Computed values

When an O atom (bonded to 1 In and 3 Zn; 2.96 Å from the defect) at an O vacancy with one H 2.6 Å away (charge -1; as H on metal; the missing O was bonded to 2 In and 1 Zn; the metals nearest to the vacant site are Zn at 1.7 Å, In at 1.7 Å, In at 1.9 Å, In at 3.2 Å and Zn at 3.7 Å) in amorphous indium zinc oxide with an atomic In:Zn ratio of 1:2 is calculated with r2SCAN (remark: not checked against measurements; a learned potential made the glass; metals trap two of the electrons, and in HSE06 such forms are almost never as stable as charge +1; without the cell's charged background, about 0.2 eV higher per unit of positive charge; with the core hole its sign may differ), the initial-state O 1s binding energy relative to the average for oxygen in the defect-free film is -0.47 eV and the change in the atom's initial-state O 1s binding energy on introducing the defect is 0.04 eV. We ran BEEF-vdW on rev-vdW-DF2 geometries on an ordered monolayer of the phosphonic acid C11H23O3P (R-PO(OH)2 → RPO3H* + H*, R = undec-10-enyl, H* on a surface anion) on bare AlN(10-10) (2.59 molecules per nm², 2 per cell) (remark: not checked against measurements; protons moved, so the layer isn't quite the equation's product) and found that its average reaction energy per adsorbate (uncoated surface and gas as reference, negative = favourable) is -6.84 eV. We ran PBEsol on HSE06 geometries on a substitutional cadmium impurity at the titanium site in tetragonal strontium titanate (spin-1/2 center with charge -1 and roughly C1 symmetry) (remark: this charge is never the stable one; some of the distortion may be the host's own) and found that its net spin magnetization summed over all Cd sites is 0.04 electrons, its net spin magnetization summed over all O sites is 0.98 electrons, its net spin magnetization summed over all Sr sites is 0.00 electrons and its net spin magnetization summed over all Ti sites is -0.03 electrons. We ran r2SCAN on HSE06 geometries on a boron-on-nitrogen antisite defect in c-boron nitride (charge -1, spin 1/2, about C3v symmetry, nucleus: N with 4 B at 1.54 to 1.59 Å, 2.51 Å from the atom with the most spin, mean of 3 alike) (remark: in a test radical the isotropic part was over 25% off the all-electron value) and found that its a_iso(¹⁴N) is 10.8 MHz and its axial part b of the ¹⁴N hyperfine interaction (A∥ = a_iso + 2b) is 2.27 MHz.